Computed values

Formula & Space group & Case & Functional & Remark & Energy of formation [eV per atom] & observed \\
\hline
ScSi2TaO8 & I-4 & - & MACE-MPA-0 (machine-learned potential) & - & -3.03 & - \\
SnGeC$_3$ & R3m & - & MACE-MPA-0 (machine-learned potential) & - & 0.98 & - \\
CoCu2 & Fm-3m & - & PET-OMat-S (machine-learned potential) & - & 0.67 & - \\
AgAu$_2$Bi & F-43m & - & DFT (PBE) & - & 0.09 & - \\
Sc4InN5 & R-3m & - & DFT (PBEsol) & - & -1.64 & - \\
defect chalcopyrite zinc indium selenide & - & - & DFT (PBE) & doubtful: it includes the strain energy of another functional's geometry & -0.59 & - \\
Cs$_2$BiSbO$_4$ & C2 & C2 ordering, 33% unlike pairs & MACE-MPA-0+D3(BJ) (machine-learned potential) & - & -1.63 & - \\
LuScTa$_2$O$_8$ & I-4 & - & MACE-MPA-0 (machine-learned potential) & - & -3.36 & - \\
LuInO3 & C2/m & - & DFT (PBE) & - & -2.52 & - \\
NaLaPb2O6 & I-42m & - & DFT (r2SCAN) & - & -1.78 & - \\
Sr$_6$GaN$_5$ & P6$_3$/mcm & - & DFT (PBE) & - & -0.58 & - \\
CaPbCrNbO$_6$ & F-43m & - & DFT (PBE) & - & -2.30 & - \\
ordered Ta$_{0.5}$Nb$_{0.5}$WTe$_4$ & P-6m2 & - & DFT (LDA) & - & -0.24 & - \\
mercury(II) sulfate & Pmn2$_1$ & - & DFT (r2SCAN) & - & -1.14 & formation enthalpy = -707.5 kJ/mol (298 K) \\
ordered Ga$_{0.125}$Al$_{0.875}$P & Pm & - & DFT (LDA) & doubtful: it includes the strain energy of another functional's geometry & -0.60 & - \\
Ge$_4$Si$_3$C & P3m1 & - & DFT (r2SCAN) & - & 0.33 & - \\
La$_2$FeAlO$_6$ & P4/mmm & - & DFT (r2SCAN) & doubtful: it includes the strain energy of another functional's geometry & -3.13 & - \\
LiInO2 & P63/mmc & - & DFT (r2SCAN) & - & -1.86 & - \\
Hf$_4$Nb$_2$CN$_5$ & P-3m1 & - & PET-OMAD-S (machine-learned potential) & - & -1.54 & - \\
HfSi$_5$N$_8$ & I-4 & - & PET-OMat-S (machine-learned potential) & - & -1.05 & - \\
ordered Mg$_{0.25}$Zn$_{0.75}$O & P3m1 & - & DFT (PBEsol) & - & -1.80 & - \\
Cu$_3$S$_4$ & Fd-3m & - & DFT (PBEsol) & - & -0.08 & - \\
Na2Br3 & R-3c & - & DFT (r2SCAN) & - & -1.32 & - \\
GaTiO$_3$ & R-3 & - & DFT (PBEsol) & - & -2.42 & - \\
Ga3PAs2 & P3m1 & - & DFT (PBE) & - & -0.36 & - \\
CaLaTi$_2$O$_6$ & Fm-3m & - & revPBE & - & -3.00 & - \\
La$_2$Co$_3$AuSi$_4$ & P-4m2 & - & DFT (LDA) & - & -0.72 & - \\
MgZn$_2$O$_3$ & Cm & - & r2SCAN+rVV10 & doubtful: it includes the strain energy of another functional's geometry & -2.10 & - \\
half-Heusler VFeSb & - & - & MACE-MPA-0 (machine-learned potential) & - & -0.12 & - \\
ordered Hf$_{0.5}$Ti$_{0.5}$Si$_{0.75}$Ge$_{0.25}$ & Pm & - & DFT (PBEsol) & - & -0.80 & - \\
Ga$_5$AlAs$_6$ & Cm & - & DFT (PBE) & - & -0.38 & - \\
MoSnS4 & P-6m2 & - & optB88-vdW & - & -0.56 & - \\